Relaxed structures from a DFT study of Fe on Si's site at the C core of the 90° Shockley partial in SiC (F-43m)

They can include metastable forms and reference structures, such as a clean host or a free molecule. Learned potentials proposed many of the starting structures, and made any amorphous part.

The defect in the dipole's cell (C288FeSi287, net moment 4 μB), relaxed in r2SCAN:
576
Lattice="15.0888 -15.1411 0.0158 16.9147 15.1411 -0.0209 0 0 12.3218" pbc="T T T"
Si 17.455 -12.287 0.012
C 12.051 -10.417 0.011
C 17.391 -10.399 0.01
Si 13.833 -9.782 0.012
C 8.441 -7.881 0.017
C 13.821 -7.887 0.017
Si 15.602 -7.25 0.031
C 15.65 -5.36 0.016
C 20.932 -5.379 0.007
Si 22.703 -4.786 0.023
Si 6.602 -4.694 0.01
Si 17.437 -4.729 0.006
C 22.756 -2.9 0.024
C 27.846 -2.919 0.008
C 6.525 -2.803 0.005
C 17.542 -2.84 0.002
Si 2.875 -2.196 0.011
Si 14.035 -2.196 0.003
C 2.615 -0.309 0.032
C 14.295 -0.312 0.003
Si 0.81 0.319 0.005
Si 6.049 0.362 0.016
C 16.278 2.213 -0.002
C 27.266 2.156 0.005
Si 18.079 2.845 -0.005
Si 29.042 2.827 -0.006
Si 12.823 2.898 -0.001
C 18.153 4.735 0.001
C 23.548 4.683 0.029
C 12.866 4.764 0.005
Si 25.35 5.331 0.005
Si 14.629 5.378 0.002
Si 19.95 5.356 0.005
C 9.339 7.241 -0.004
C 14.636 7.255 0.006
C 19.966 7.254 0.002
Si 11.103 7.85 0.019
Si 16.4 7.888 0
Si 21.756 7.889 0.006
C 11.082 9.713 0.047
C 16.364 9.774 -0.004
C 21.732 9.79 -0.004
Si 12.828 10.353 0.006
Si 18.128 10.409 -0.007
C 18.031 12.298 -0.015
Si 14.471 12.905 -0.017
Si 10.914 0.5 0.137
Si 23.543 2.757 0.065
Si 24.526 -2.325 0.171
C 25.058 -0.501 0.607
Si 8.813 0.505 1.165
C 26.591 -0.495 1.317
C 9.411 -2.732 1.448
C 13.051 -12.937 1.547
C 14.737 -10.408 1.55
C 20.028 -10.366 1.53
C 11.127 -7.887 1.548
C 21.777 -7.882 1.538
Si 18.26 -7.249 1.546
C 12.968 -5.352 1.548
C 18.295 -5.367 1.545
C 7.551 -5.296 1.547
Si 20.07 -4.752 1.546
Si 9.37 -4.661 1.507
Si 14.773 -4.725 1.55
C 20.152 -2.868 1.54
C 14.88 -2.833 1.549
Si 11.34 -2.152 1.526
Si 16.698 -2.201 1.54
C 22.173 -0.381 1.489
C 16.937 -0.315 1.527
Si 18.762 0.313 1.499
Si 30.173 0.31 1.511
C 3.259 2.228 1.534
C 13.647 2.22 1.54
C 18.96 2.201 1.528
C 8.447 2.318 1.465
Si 20.794 2.806 1.533
Si 4.98 2.905 1.516
Si 10.199 2.946 1.524
Si 15.425 2.851 1.54
C 15.495 4.738 1.542
C 20.846 4.711 1.543
C 26.242 4.666 1.539
C 10.218 4.794 1.538
Si 6.695 5.402 1.507
Si 11.988 5.38 1.544
Si 17.274 5.369 1.541
C 17.29 7.26 1.541
C 22.666 7.253 1.549
Si 13.747 7.872 1.547
Si 19.071 7.892 1.54
C 13.714 9.748 1.548
C 19.041 9.787 1.536
Si 15.463 10.394 1.536
Si 20.822 10.431 1.535
C 15.371 12.279 1.524
Si 17.109 12.929 1.524
C 16.887 14.819 1.519
Si 14.813 -12.297 1.551
Si 11.129 -9.805 1.552
Si 16.504 -9.77 1.55
C 16.49 -7.883 1.562
Si 12.926 -7.255 1.551
Si 23.547 -7.294 1.55
Si 7.544 -7.23 1.559
C 23.545 -5.446 1.559
Si 25.294 -4.839 1.625
C 3.825 -2.813 1.555
Si 21.927 -2.272 1.554
Si 26.967 -2.331 1.555
Si 5.611 -2.144 1.568
C 5.336 -0.257 1.613
C 11.757 -0.3 1.589
Si 3.48 0.343 1.564
Si 13.501 0.329 1.558
Si 26.268 2.727 1.552
Si 22.653 5.33 1.567
C 11.988 7.242 1.556
C 25.265 -2.996 1.715
C 24.383 2.107 1.657
Si 23.921 0.232 1.869
C 9.092 -0.277 2.893
Si 8.602 -2.104 3.021
C 29.278 -0.338 3.011
Si 21.342 0.269 3.019
Si 27.402 0.264 2.963
Si 7.576 2.947 3.014
C 7.578 4.802 3.042
C 15.714 -12.928 3.089
Si 17.463 -12.287 3.093
C 12.049 -10.423 3.088
C 17.394 -10.404 3.087
Si 13.832 -9.783 3.087
Si 19.148 -9.76 3.081
C 8.44 -7.883 3.096
C 13.821 -7.887 3.086
C 19.133 -7.887 3.083
Si 15.605 -7.253 3.085
Si 20.896 -7.274 3.08
Si 10.234 -7.231 3.083
C 15.646 -5.362 3.084
C 20.906 -5.416 3.085
C 10.257 -5.302 3.071
Si 22.672 -4.846 3.092
Si 12.081 -4.703 3.086
Si 17.433 -4.733 3.083
Si 6.654 -4.636 3.093
C 22.678 -3.02 3.089
C 27.85 -2.905 3.102
C 12.166 -2.805 3.096
C 17.537 -2.845 3.08
C 6.647 -2.668 3.091
Si 2.867 -2.198 3.089
Si 14.025 -2.187 3.09
Si 19.328 -2.222 3.077
C 2.623 -0.308 3.087
C 14.297 -0.305 3.111
C 19.548 -0.333 3.056
Si 0.822 0.321 3.07
Si 10.864 0.346 3.091
Si 16.105 0.326 3.086
C 11.014 2.236 3.06
C 16.285 2.214 3.078
C 21.658 2.158 3.096
C 27.242 2.163 3.065
C 5.82 2.352 3.068
Si 18.086 2.843 3.073
Si 29.032 2.818 3.06
Si 12.789 2.854 3.076
C 12.845 4.735 3.083
C 18.158 4.736 3.078
C 23.545 4.682 3.128
Si 25.35 5.328 3.086
Si 9.341 5.398 3.074
Si 14.617 5.363 3.082
Si 19.956 5.359 3.082
C 14.628 7.244 3.085
C 9.338 7.252 3.083
C 19.977 7.265 3.08
Si 11.107 7.846 3.102
Si 16.396 7.882 3.081
Si 21.771 7.906 3.085
C 11.092 9.698 3.129
C 16.36 9.769 3.076
C 21.763 9.83 3.075
Si 12.828 10.357 3.094
Si 18.125 10.406 3.073
C 18.026 12.295 3.064
Si 14.466 12.915 3.056
Si 6.013 0.502 3.215
Si 23.532 2.758 3.185
Si 24.359 -2.348 3.267
C 23.846 -0.514 3.731
Si 8.105 0.511 4.25
C 22.306 -0.501 4.404
C 26.734 -0.382 4.548
C 8.436 2.321 4.55
C 13.037 -12.94 4.622
Si 14.807 -12.302 4.627
C 14.733 -10.411 4.627
C 20.027 -10.362 4.632
Si 11.147 -9.782 4.629
Si 16.501 -9.772 4.625
C 11.137 -7.873 4.621
C 16.487 -7.886 4.611
C 21.778 -7.88 4.621
Si 18.257 -7.253 4.62
Si 23.547 -7.284 4.638
Si 7.543 -7.231 4.636
Si 12.931 -7.249 4.621
C 12.973 -5.352 4.621
C 18.29 -5.374 4.622
C 23.547 -5.429 4.644
C 7.551 -5.3 4.633
Si 20.063 -4.766 4.622
Si 9.367 -4.663 4.624
Si 14.776 -4.724 4.62
C 20.138 -2.891 4.62
C 3.808 -2.831 4.623
C 14.886 -2.837 4.622
C 9.404 -2.734 4.62
Si 21.909 -2.328 4.611
Si 26.961 -2.274 4.632
Si 16.7 -2.201 4.62
Si 5.576 -2.145 4.628
C 16.94 -0.316 4.621
Si 3.418 0.334 4.647
Si 13.436 0.341 4.647
Si 18.743 0.317 4.603
Si 30.153 0.307 4.57
C 3.252 2.228 4.622
C 13.635 2.222 4.621
C 18.948 2.207 4.617
Si 15.422 2.848 4.617
Si 20.775 2.821 4.621
Si 26.338 2.806 4.637
Si 4.976 2.91 4.621
Si 10.193 2.9 4.598
C 15.492 4.735 4.621
C 20.839 4.721 4.627
C 26.277 4.711 4.621
C 10.214 4.766 4.609
Si 22.646 5.342 4.649
Si 6.697 5.401 4.594
Si 11.982 5.369 4.626
Si 17.274 5.366 4.619
C 11.986 7.235 4.638
C 17.289 7.256 4.62
C 22.663 7.26 4.63
Si 13.747 7.866 4.627
Si 19.07 7.887 4.62
C 13.717 9.74 4.627
C 19.037 9.78 4.613
Si 15.463 10.395 4.615
Si 20.816 10.422 4.614
C 15.37 12.284 4.602
Si 17.11 12.93 4.602
C 16.888 14.822 4.584
Si 25.303 -4.827 4.683
C 25.28 -2.976 4.739
Si 11.297 -2.155 4.652
C 5.163 -0.282 4.682
C 11.576 -0.27 4.695
C 24.556 2.141 4.741
Si 24.989 0.258 4.954
C 7.825 -0.283 5.961
Si 21.515 0.261 6.048
Si 15.6 -7.249 6.141
Si 8.32 -2.137 6.094
C 19.636 -0.335 6.102
C 29.36 -0.342 6.125
Si 27.567 0.261 6.081
C 21.69 2.159 6.137
C 5.871 2.258 6.146
Si 7.586 2.934 6.103
C 7.576 4.79 6.129
Si 9.342 5.386 6.148
C 18.031 12.298 6.146
Si 14.471 12.905 6.143
C 15.707 -12.93 6.169
Si 17.455 -12.286 6.173
C 12.051 -10.417 6.17
C 17.391 -10.398 6.167
Si 13.833 -9.782 6.167
Si 19.143 -9.739 6.164
C 8.441 -7.881 6.177
C 13.82 -7.887 6.156
C 19.137 -7.866 6.162
Si 20.907 -7.252 6.162
Si 10.239 -7.241 6.163
C 15.649 -5.359 6.155
C 20.932 -5.379 6.165
C 10.275 -5.329 6.152
Si 22.703 -4.786 6.182
Si 6.602 -4.694 6.172
Si 12.096 -4.719 6.164
Si 17.437 -4.729 6.161
C 22.756 -2.9 6.184
C 27.846 -2.919 6.168
C 6.525 -2.803 6.167
C 12.198 -2.826 6.162
C 17.542 -2.84 6.161
Si 2.875 -2.196 6.172
Si 14.035 -2.196 6.162
Si 19.341 -2.218 6.153
C 2.615 -0.309 6.193
C 14.295 -0.312 6.164
Si 0.81 0.319 6.164
Si 16.094 0.326 6.152
Si 6.049 0.362 6.178
C 16.278 2.214 6.158
C 27.266 2.156 6.166
C 11.071 2.345 6.154
Si 18.079 2.845 6.155
Si 23.543 2.757 6.226
Si 29.042 2.827 6.154
Si 12.823 2.898 6.161
C 18.153 4.735 6.161
C 23.548 4.683 6.189
C 12.866 4.764 6.166
Si 25.35 5.331 6.165
Si 14.629 5.378 6.163
Si 19.949 5.356 6.165
C 9.339 7.241 6.159
C 14.636 7.255 6.167
C 19.966 7.254 6.163
Si 11.104 7.85 6.18
Si 16.4 7.888 6.161
Si 21.756 7.889 6.168
C 11.082 9.713 6.208
C 16.364 9.774 6.157
C 21.732 9.79 6.157
Si 12.828 10.353 6.166
Si 18.128 10.409 6.154
Si 24.526 -2.324 6.33
Si 10.914 0.5 6.3
C 25.058 -0.501 6.767
Si 8.813 0.505 7.327
C 26.591 -0.497 7.476
C 16.499 -7.888 7.624
C 9.412 -2.733 7.61
C 22.175 -0.38 7.65
C 8.447 2.319 7.627
C 13.048 -12.942 7.707
Si 14.81 -12.303 7.709
C 14.728 -10.417 7.706
C 20.025 -10.363 7.693
Si 11.128 -9.81 7.713
Si 16.487 -9.771 7.708
C 11.126 -7.89 7.704
C 21.773 -7.881 7.7
Si 12.937 -7.266 7.701
Si 23.545 -7.294 7.712
Si 7.545 -7.23 7.72
Si 18.256 -7.233 7.704
C 12.979 -5.361 7.71
C 18.301 -5.356 7.701
C 23.543 -5.446 7.72
C 7.552 -5.297 7.708
Si 9.371 -4.661 7.67
Si 14.787 -4.735 7.698
Si 20.075 -4.747 7.704
C 20.156 -2.864 7.7
C 3.825 -2.813 7.716
C 14.884 -2.832 7.707
Si 21.93 -2.27 7.714
Si 26.967 -2.332 7.715
Si 11.341 -2.153 7.688
Si 16.704 -2.198 7.7
Si 5.61 -2.143 7.729
C 16.938 -0.313 7.686
Si 3.479 0.344 7.725
Si 13.501 0.328 7.72
Si 18.764 0.315 7.659
Si 30.172 0.307 7.671
C 3.257 2.231 7.695
C 13.647 2.22 7.702
C 18.961 2.203 7.689
Si 26.266 2.725 7.712
Si 20.795 2.807 7.694
Si 4.979 2.907 7.678
Si 10.199 2.946 7.686
Si 15.425 2.851 7.701
C 15.495 4.737 7.703
C 20.846 4.711 7.704
C 26.24 4.664 7.699
C 10.218 4.794 7.699
Si 22.654 5.33 7.728
Si 6.693 5.403 7.669
Si 11.988 5.38 7.706
Si 17.274 5.369 7.702
C 11.988 7.242 7.718
C 17.29 7.26 7.702
C 22.667 7.253 7.71
Si 13.747 7.872 7.708
Si 19.071 7.891 7.701
C 13.714 9.748 7.71
C 19.041 9.787 7.697
Si 15.463 10.394 7.697
Si 20.821 10.431 7.696
C 15.371 12.279 7.685
Si 17.109 12.929 7.684
C 16.886 14.819 7.679
Si 25.293 -4.84 7.786
C 5.335 -0.256 7.774
C 11.758 -0.301 7.751
C 24.383 2.107 7.817
C 25.265 -2.996 7.875
Si 23.922 0.233 8.029
C 9.092 -0.277 9.054
Si 27.399 0.259 9.124
C 15.712 -12.929 9.25
C 12.035 -10.447 9.25
C 17.383 -10.394 9.248
Si 13.818 -9.813 9.249
Si 19.14 -9.753 9.242
C 13.756 -7.958 9.245
C 19.12 -7.88 9.244
Si 20.89 -7.271 9.241
Si 10.239 -7.233 9.244
Fe 15.597 -7.25 9.247
C 20.906 -5.413 9.246
C 10.263 -5.304 9.232
C 15.698 -5.284 9.243
Si 12.091 -4.71 9.247
Si 17.461 -4.708 9.244
C 17.555 -2.825 9.241
Si 2.867 -2.198 9.249
Si 19.339 -2.211 9.238
Si 8.602 -2.104 9.182
C 2.622 -0.307 9.248
C 19.553 -0.326 9.217
C 29.277 -0.34 9.172
Si 0.822 0.321 9.231
Si 16.106 0.326 9.247
Si 21.345 0.273 9.179
C 11.014 2.236 9.221
C 16.285 2.214 9.239
C 27.236 2.154 9.225
C 5.82 2.353 9.229
Si 18.087 2.843 9.234
Si 29.024 2.804 9.221
Si 7.576 2.948 9.175
Si 12.789 2.854 9.237
C 12.846 4.735 9.244
C 18.159 4.737 9.239
C 7.577 4.802 9.203
Si 25.351 5.328 9.247
Si 9.341 5.399 9.234
Si 14.618 5.363 9.243
Si 19.956 5.359 9.243
C 14.629 7.244 9.246
C 9.337 7.252 9.243
C 19.977 7.265 9.241
Si 16.396 7.882 9.242
Si 21.772 7.906 9.246
C 16.36 9.769 9.237
C 21.763 9.83 9.236
Si 18.124 10.406 9.234
C 18.026 12.295 9.225
Si 14.465 12.914 9.217
Si 17.459 -12.282 9.254
C 8.443 -7.884 9.257
Si 22.672 -4.845 9.253
Si 6.654 -4.636 9.254
C 22.679 -3.019 9.25
C 27.849 -2.906 9.263
C 12.17 -2.81 9.257
C 6.647 -2.668 9.252
Si 14.029 -2.193 9.251
C 14.299 -0.308 9.272
Si 10.864 0.346 9.252
C 21.66 2.16 9.257
Si 23.533 2.758 9.346
C 23.545 4.682 9.289
Si 11.107 7.846 9.263
C 11.091 9.698 9.29
Si 12.827 10.356 9.255
Si 24.36 -2.348 9.428
Si 6.012 0.502 9.376
C 23.848 -0.514 9.892
Si 8.105 0.511 10.411
C 22.308 -0.5 10.565
C 26.734 -0.384 10.71
Si 30.151 0.304 10.732
C 8.437 2.321 10.71
C 16.888 14.822 10.745
C 13.034 -12.945 10.784
Si 14.804 -12.308 10.791
C 14.725 -10.421 10.793
C 20.023 -10.36 10.79
Si 11.147 -9.788 10.789
Si 16.486 -9.773 10.791
C 11.137 -7.878 10.786
C 21.775 -7.879 10.781
Si 12.943 -7.261 10.793
Si 23.545 -7.284 10.798
Si 7.544 -7.232 10.797
Si 18.252 -7.238 10.786
C 12.985 -5.361 10.78
C 18.296 -5.363 10.789
C 23.545 -5.429 10.806
C 7.552 -5.301 10.793
Si 20.068 -4.761 10.786
Si 25.302 -4.828 10.845
Si 9.368 -4.664 10.783
Si 14.791 -4.736 10.793
C 20.142 -2.888 10.783
C 3.807 -2.831 10.784
C 14.891 -2.838 10.786
C 9.405 -2.735 10.779
Si 21.912 -2.326 10.773
Si 26.961 -2.275 10.794
Si 11.298 -2.156 10.811
Si 16.706 -2.199 10.782
Si 5.575 -2.144 10.789
C 5.162 -0.282 10.842
C 16.941 -0.314 10.783
Si 3.417 0.336 10.807
Si 13.437 0.339 10.808
Si 18.745 0.319 10.764
C 3.25 2.231 10.782
C 13.636 2.221 10.781
C 18.949 2.208 10.778
Si 15.422 2.848 10.778
Si 20.776 2.821 10.782
Si 26.337 2.804 10.798
Si 4.975 2.912 10.78
Si 10.193 2.901 10.759
C 15.492 4.735 10.782
C 20.839 4.722 10.788
C 26.276 4.709 10.783
C 10.214 4.766 10.77
Si 22.647 5.342 10.81
Si 6.694 5.401 10.754
Si 11.982 5.369 10.787
Si 17.274 5.366 10.78
C 11.986 7.235 10.799
C 17.289 7.256 10.781
C 22.664 7.26 10.791
Si 13.747 7.866 10.788
Si 19.07 7.887 10.781
C 13.717 9.74 10.788
C 19.037 9.78 10.774
Si 15.462 10.395 10.777
Si 20.816 10.422 10.774
C 15.37 12.284 10.763
Si 17.11 12.93 10.763
C 16.498 -7.893 10.871
C 25.279 -2.976 10.901
C 11.576 -0.271 10.855
C 24.555 2.141 10.903
Si 24.989 0.258 11.115
C 7.825 -0.284 12.121
Si 21.515 0.261 12.21
Si 27.567 0.261 12.243
C 15.707 -12.93 12.332
Si 19.143 -9.74 12.323
C 19.138 -7.866 12.327
Si 20.907 -7.253 12.323
Si 10.24 -7.241 12.326
C 10.276 -5.329 12.31
Si 12.096 -4.719 12.321
C 12.198 -2.826 12.321
Si 19.341 -2.218 12.314
Si 8.32 -2.137 12.253
C 19.636 -0.335 12.264
C 29.361 -0.342 12.288
Si 16.094 0.326 12.313
C 21.69 2.159 12.299
C 5.871 2.258 12.305
C 11.07 2.345 12.314
Si 7.586 2.934 12.262
C 7.576 4.79 12.288
Si 9.342 5.386 12.308
